{"formula": "Ca2PdGa3 (31-2)", "sg": "Cm, No. 8", "xc": "DFT (r2SCAN)", "surface energy γ [J/m²]": 0.95}
{"formula": "RuIr2", "sg": "P-3m1", "case": "(0001) surface", "xc": "DFT (r2SCAN)", "surface energy γ [J/m²]": 2.23}
{"formula": "CaSnTe2", "sg": "R-3m, No. 166", "xc": "hybrid DFT (HSE06)", "computed VBM–CBM gap [eV]": 1.54}
{"formula": "K2Ga4O7", "sg": "P-31m", "xc": "DFT (r2SCAN)", "ρ [g cm⁻³]": 5.04, "energy relative to the most stable decomposition products [meV atom⁻¹]": -4, "cohesive energy per atom [eV atom⁻¹]": 4.60}